Computed values

CsRbLiSb (P2₁/m, No. 11) | PET-MAD-S 1.6+D3(BJ) (machine-learned potential) | bulk modulus 14 GPa
K₄PdP₂ (R3̄m, No. 166) | PET-OMat-S (machine-learned potential) | bulk modulus 17 GPa
Li2CdSn (Fm-3m), on the lattice of Li2CdGe | DFT (PBEsol) | bulk modulus 70 GPa
Hf₅In₂N₃ (R3̄m, No. 166) | PET-OMat-S (machine-learned potential) | bulk modulus 153 GPa